Relaxed structures from a DFT study of gaseous Sc(NHMe)3; name: tris(methylamido)scandium

They can include metastable forms and fragments. An ion may have rearranged or come apart. Learned potentials proposed many of the starting structures.

The neutral form of Sc(NHMe)3 (3 C, 12 H, 3 N and 1 Sc atoms, singlet), relaxed in ωB97X-D3(BJ):
19
pbc="F F F"
Sc 0.346 -0.291 0.18
C -2.287 -0.87 1.817
N -0.88 -1.108 1.531
H -2.916 -1.77 1.676
H -2.685 -0.099 1.136
H -2.464 -0.504 2.847
H -0.516 -1.818 2.16
C -1.563 1.721 -1.276
N -0.249 1.116 -1.114
H -2.001 1.545 -2.277
H -1.561 2.814 -1.104
H -2.268 1.29 -0.544
H 0.4 1.513 -1.786
C 3.234 -0.38 -0.816
N 2.245 -0.899 0.119
H 3.647 -1.156 -1.488
H 2.77 0.383 -1.468
H 4.089 0.113 -0.315
H 2.66 -1.601 0.722

The cation of Sc(NHMe)3 (3 C, 12 H, 3 N and 1 Sc atoms, charge +1, doublet), relaxed in ωB97X-D3(BJ):
19
pbc="F F F"
Sc 0.382 -0.727 0.174
C -2.183 -1.162 1.196
N -0.82 -0.932 1.667
H -2.594 -2.132 1.521
H -2.201 -1.181 0.081
H -2.89 -0.369 1.496
H -0.743 -0.971 2.675
C -1.284 1.959 -0.632
N -0.391 0.958 -1.136
H -2.169 2.044 -1.295
H -0.792 2.951 -0.668
H -1.6 1.733 0.395
H -0.104 1.189 -2.09
C 2.923 -0.573 -0.934
N 2.286 -0.548 0.379
H 3.63 -1.411 -1.056
H 2.15 -0.712 -1.728
H 3.446 0.366 -1.185
H 2.953 -0.483 1.137

The anion of Sc(NHMe)3 (3 C, 12 H, 3 N and 1 Sc atoms, charge -1, doublet), relaxed in ωB97X-D3(BJ):
19
pbc="F F F"
Sc -0.024 -1.053 -0.407
C -2.297 -0.599 1.68
N -0.917 -0.956 1.425
H -2.877 -1.387 2.206
H -2.82 -0.424 0.721
H -2.416 0.336 2.272
H -0.418 -1.117 2.291
C -1.128 1.862 -0.98
N -0.481 0.649 -1.433
H -2.11 2.057 -1.467
H -0.514 2.778 -1.128
H -1.324 1.792 0.104
H -0.303 0.691 -2.432
C 3.095 -0.464 -0.59
N 1.99 -1.332 -0.243
H 3.743 -0.865 -1.4
H 2.703 0.502 -0.951
H 3.766 -0.23 0.267
H 2.332 -2.238 0.064
